Calculated properties

Q: What does r2SCAN+D4 give for a neutral indium self-interstitial in trigonal ordered In$_{0.125}$Ga$_{0.875}$Te$_{0.25}$Se$_{0.75}$ [P3m1, no. 156] (48-atom cell, from the pure elements)?
A: The defect formation energy is 1.64 eV.

Task: estimate the hybrid DFT (HSE06) result for a neutral Sc vacancy (next to 6 Br) in Sc7NiBr12 [R-3] (40-atom cell, from the pure elements) (remark: doubtful: it includes the strain energy of another functional's geometry).
Answer: defect formation energy 1.35 eV

Q: What does hybrid DFT (HSE06) give for neutral tungsten on the nickel site in hexagonal WNi$_{2}$ [P6/mmm, no. 191] (36-atom cell, Ni-rich) (remark: doubtful: it includes the strain energy of another functional's geometry)?
A: The defect formation energy is 1.24 eV.

Task: estimate the TM result for the neutral strontium vacancy in tetragonal Sr$_{2}$Zn$_{4}$GaSn$_{3}$ [P$\bar{4}$m2, no. 115] (30-atom cell, from the pure elements) (remark: doubtful: it includes the strain energy of another functional's geometry).
Answer: defect formation energy 3.33 eV

Q: What does SevenNet-0 (machine-learned potential) give for a neutral B vacancy in YbPt2B [P6222] (36-atom cell, from the pure elements)?
A: The defect formation energy is 1.02 eV.

Q: What does DFT (PBEsol) give for a neutral Co-on-Sn antisite (11-fold site) in Co5Ga3Sn2 [P21/m] (40-atom cell, from the pure elements) (remark: doubtful: it relaxed to a cell whose proportions differ from the given one's by over 8%)?
A: The defect formation energy is 1.14 eV.

Q: What does optB88-vdW give for neutral scandium on the silver site in cubic ScZrIrAg [F$\bar{4}$3m, no. 216] (32-atom cell, from the pure elements) (remark: doubtful: it includes the strain energy of another functional's geometry)?
A: The defect formation energy is 0.61 eV.

Q: What does r2SCAN+rVV10 give for neutral gold on the copper site in orthorhombic AuCu [Pmma, no. 51] (32-atom cell, Cu-rich) (remark: doubtful: it includes the strain energy of another functional's geometry)?
A: The defect formation energy is 0.35 eV.

Q: What does hybrid DFT (HSE06) give for a neutral nitrogen self-interstitial in monoclinic In$_{2}$GaAl$_{3}$N$_{6}$ [Pm, no. 6] (24-atom cell, from the pure elements) (remark: doubtful: it includes the strain energy of another functional's geometry)?
A: The defect formation energy is 3.64 eV.

Task: estimate the hybrid DFT (HSE06) result for the neutral strontium vacancy in tetragonal Sr$_{2}$Pd$_{4}$Zn$_{3}$In [P$\bar{4}$m2, no. 115] (30-atom cell, from the pure elements) (remark: doubtful: it includes the strain energy of another functional's geometry).
Answer: defect formation energy 3.15 eV

Q: What does DFT (r2SCAN) give for a neutral palladium self-interstitial in tetragonal SrPd$_{2}$InSi [P4/nmm, no. 129] (30-atom cell, from the pure elements)?
A: The defect formation energy is 0.78 eV.

Q: What does BEEF-vdW give for a neutral Ca vacancy in Ca2Cu3ZnGe4 [P-4m2] (30-atom cell, from the pure elements) (remark: doubtful: it includes the strain energy of another functional's geometry)?
A: The defect formation energy is 2.99 eV.